Calculated properties

[BEEF-vdW] Cl4NaOSb (C2/m, No. 12): calculated Eg (direct) = 1.486 eV
[LDA] AgCoInPd (Pmmm, No. 47), under +3% shear between [001] and [010] (remark: doubtful: it relaxed to a cell whose proportions differ from the given one's by over 8%): average DOS within approximately ±0.2 eV of the Fermi level = 0.929 states/eV per atom, ⟨vF⟩ = 2.193 10⁵ m/s, DOS spin polarization near EF = -71.27 %, largest single-site spin moment (m_max) = 0.922 μB, strain energy = 2.399 meV/atom, τ = 1.722 GPa
[r2SCAN] Ba2ScO3F (P4/nmm), -2.4% uniaxial strain along [001]: strain energy = 3.367 meV/atom, uniaxial normal stress (compression negative) = -2.768 GPa
[PBEsol] Ag2NiO2Se2Sr2 (I4/mmm, No. 139): elastic constant C13 = 52.35 GPa, elastic constant C33 = 76.58 GPa, elastic constant C44 = 38.50 GPa, largest single-site spin moment (m_max) = 0.591 μB, VRH Poisson's ratio = 0.304, longitudinal wave velocity of the polycrystalline aggregate = 4.202 km s⁻¹
[LDA] MgSe4SiTl2 (I-42m, No. 121), biaxial ε∥ = +2%, (001) plane: V/N = 25 Å³/atom
[HSE06] ordered Cd0.4Zn0.6O (Imm2, No. 44) (remark: doubtful: it includes the strain energy of another functional's geometry): formation energy from the elements = -1.3 eV/atom
[PBEsol] ordered Zr0.5Ti0.5Zn2 (F-43m, No. 216), biaxial ε∥ = +0.75%, (001) plane: average DOS within approximately ±0.2 eV of the Fermi level = 0.720 states/eV per atom, DOS spin polarization near EF = -28.65 %, largest single-site spin moment (m_max) = 1.112 μB, strain energy = 1.181 meV/atom, avg. in-plane stress (+ = tension) = 1.634 GPa
[HSE06] LaNi4Sc (F-43m, No. 216): average DOS within approximately ±0.2 eV of the Fermi level = 0.208 states/eV per atom